When orthorhombic lanthanum tantalate is calculated with r2SCAN+rVV10, the compression modulus is 147 GPa.